{"compound": "AuZn(001) surface", "space_group": "P213", "system": "10.0 Å film", "method": "r²SCAN+SOC", "N(E) within ~0.2 eV of EF [states/eV per atom]": 0.289}